* Ni2Al3 in P-3m1, #164, Mg_Al center, Al site, Wyckoff position 2d: RPBE + defect scattering theory (remark: not checked against measurements) Tr(Δρ0)/(3c) (c → 0) 2.36 μΩ cm per at.%
* Pca2₁ Hf0.5Zr0.5O2 with 6.25% La on cation sites, compensated by vacancies on 1.56% of O sites, Hf15Zr15La2O63 SQS (one configuration), (001) film strained biaxially by -1%, collective polarization reversal with role reversal of polar and spacer layers: r2SCAN+rVV10 anion switching displacement relative to the cations (mean) 0.536 Å, effective charge of an anion over its travel -2.00 e
* Cl-doped Σ7 (321)[-111] symmetric tilt grain boundary in bcc Mo, area per solute atom of 0.93 nm²: DFT (PBEsol) (remark: the same calculation in r2SCAN missed its lab check) solute binding energy at the most stable site relative to a substitutional site in bulk Mo, negative if bound -1.96 eV
* monoclinic P21/c Hf0.5Zr0.5O2 doped with 6.25% Ti on the cation sites, in-plane cell vectors of the polar phase's (001) plane scaled by +2% biaxial strain, own orientation of lowest energy, one special quasi-random Hf15Zr15Ti2O64 cell: r2SCAN+rVV10 effective coordination number of O 3.4, average first-shell bond length of O 2.123 Å
* p(2×2) asymmetric-dimer reconstruction of clean Si(100), intact adsorbed iPrOH, surface coverage 0.85 nm⁻²: r2SCAN on r2SCAN+rVV10 geometries vacuum level (VL) shift due to the adsorbate, referenced to the adsorbate-free surface -1.03 eV
* the gas-phase ion-pair formation e⁻ + GeH3(iBu) → GeH2(iBu)⁺ + H⁻ + e⁻: ωB97M-V//ωB97X-D3(BJ) (remark: not checked against measurements) thermochemical threshold Eth(0 K) 9.62 eV
* fluorinated (10-10) facet of wurtzite-phase ZnO carrying 11.9 F per square nanometre, reaction Zn* + 2 F* + TMEDA(g) → Zn vacancy + ZnF2(TMEDA)(g) (TMEDA = tetramethylethylenediamine) at a top Zn atom (originally bonded to 4 F and 1 O), cell area 1.34 nm²: RPBE//r2SCAN+rVV10 (remark: not checked against measurements; the surface is metastable, as it has a lower form) total reaction energy per atom removed 0.32 eV
* hydroxylated α-cristobalite SiO2(101) with 4.9 single silanols per nm², reaction O-InMe2* + NH3 → O-InMe(NH2)* + CH4 (co-reactant's ligand exchange; following O-H* + InMe3 → O-InMe2* + CH4; the grafted In is bonded to one O and one OH of the surface), surface supercell of 1.63 nm²: transition-state theory on ωB97M-V//r2SCAN+rVV10 with a CCSD(T) cluster correction (remark: r2SCAN+rVV10 missed its lab check on barriers) log10 of the number of barrier crossings per second per free site from the gas at 1 Torr, 200 °C -2.8, log10 of the number of barrier crossings per second per free site from the gas at 1 Torr, 300 °C -1.9, log10 of the number of barrier crossings per second per free site from the gas at 1 Torr, 400 °C -1.3, log10 of the surface reaction rate constant in s⁻¹, starting from the adsorbed state, at 100 °C -4.7, log10 of the surface reaction rate constant in s⁻¹, starting from the adsorbed state, at 200 °C -1.2, log10 of the surface reaction rate constant in s⁻¹, starting from the adsorbed state, at 300 °C 1.0